When HfGeO4 (Pmmn) (on the lattice of HfTiO4) is calculated with r²SCAN (remark: doubtful), the hole eff. mass (directional harmonic avg.) is 2.104 m0.
When orthorhombic In2Al2PAs3 (No. 35) (+3% biaxial strain in the (001) plane, other dimensions held) is calculated with mBEEF, the strain energy per atom is 21.58 meV per atom and the average in-plane stress (σxx + σyy)/2 (tensile > 0) is 4.229 GPa.
We ran HSE06 on trigonal intermetallic Fe2In (No. 164) and found that its magnetic moment is 1.9 μB/atom.
We ran PBEsol on CoSn4 (P4/nbm) (remark: doubtful) and found that its near-Fermi-level density of states (DOS, window half-width ≈ 0.2 eV) is 0.415 states/eV per atom.